DFT results

WMoSe2Te2 (space group #156), tellurium-site bismuth (next to 3 W), 1 in every 8 substituted | HSE06 (remark: doubtful) | total spin moment ms of the cell 0.500 Bohr magnetons | maximum site-projected spin moment 0.096 Bohr magnetons